Calculations on Y4FeTe (Pnma, #62) with DFT (r2SCAN) yield a DOS at EF with SOC of 0.69 per eV per atom.
With DFT (r2SCAN), we obtain for RuAs3O9 (P-1, #2) a mh* (∥ a) of 3.0 m₀.
Calculations on BaYZn2Ge2 (P-3m1, #164) with DFT (r2SCAN) yield a Vzz at the Ba nucleus of -7.35 ×10²¹ V/m², a (Vxx − Vyy)/Vzz at the Ba site of 0.00, a Ba quadrupolar coupling constant CQ (absolute value) of 42.0 MHz, a highest NQR transition frequency for Ba of 21.0 MHz, a Vzz at the Y nucleus of 0.97 ×10²¹ V/m² and a (Vxx − Vyy)/Vzz at the Y site of 0.00.
With r2SCAN+rVV10, we obtain for BaS3 (P21212) a me* (DOS) of 0.64 m₀, a Nc at room temperature of 1.3e+19 cm^-3, a CB1–CB2 separation of 0.22 eV, an effective mass of a hole (m*h) of 2.0 m₀, an effective hole mass for density of states calculations of 4.2 m₀ and an effective density of states in the valence band at room temperature of 2.1e+20 cm^-3.